First-principles data

GaSCl [Pmn21] / r2SCAN+rVV10 / crystal density 3.21 g/cm^3 / cohesive energy E_c 3.54 eV/atom
Cr2Ti3CN4 [Immm] / r2SCAN meta-GGA / crystal density 5.59 g/cm^3 / formation energy ΔE_cp relative to the most competing phases 27 meV/atom / cohesive energy E_c 6.09 eV/atom / N(E_F) 0.26 per eV per atom
La(CN2)Cl [P21/m] / r2SCAN meta-GGA / crystal density 4.43 g/cm^3 / formation energy ΔE_cp relative to the most competing phases -48 meV/atom / cohesive energy E_c 5.95 eV/atom
InGeI5 [P4/n] / r2SCAN+rVV10 / crystal density 4.82 g/cm^3 / cohesive energy E_c 2.44 eV/atom
KIrB [P4/nmm] / DFT (PBEsol) / crystal density 5.22 g/cm^3 / N(E_F) 0.32 per eV per atom
Li3Au2I5 [C222] / r2SCAN+rVV10 / crystal density 5.34 g/cm^3 / formation energy ΔE_cp relative to the most competing phases 33 meV/atom / cohesive energy E_c 2.78 eV/atom
SrGa2Se4 [I422] / r2SCAN meta-GGA / crystal density 4.76 g/cm^3 / formation energy ΔE_cp relative to the most competing phases 22 meV/atom / cohesive energy E_c 3.73 eV/atom
KF3 [R-3m] / r2SCAN+rVV10 / crystal density 2.84 g/cm^3 / formation energy ΔE_cp relative to the most competing phases -78 meV/atom / cohesive energy E_c 2.50 eV/atom
LiBa2LaPb2 [P-4m2] / DFT (PBE) / crystal density 6.07 g/cm^3 / formation energy ΔE_cp relative to the most competing phases -3 meV/atom / cohesive energy E_c 3.12 eV/atom / N(E_F) 0.03 per eV per atom
rock-salt CuBr / r2SCAN meta-GGA / crystal density 6.21 g/cm^3 / formation energy ΔE_cp relative to the most competing phases 199 meV/atom / cohesive energy E_c 2.79 eV/atom [lab value: CuBr (F-43m): density 5.05 g/cm³, cohesive energy 557 kJ/mol, or 2.89 eV per atom (heats of formation)]
BaMgSnBi [I4/mmm] / r2SCAN+rVV10 / crystal density 6.08 g/cm^3 / formation energy ΔE_cp relative to the most competing phases 104 meV/atom / cohesive energy E_c 3.18 eV/atom / N(E_F) 0.30 per eV per atom
KAgH3 [Pm-3m] / r2SCAN meta-GGA / crystal density 4.20 g/cm^3 / formation energy ΔE_cp relative to the most competing phases 117 meV/atom / cohesive energy E_c 2.15 eV/atom / N(E_F) 0.12 per eV per atom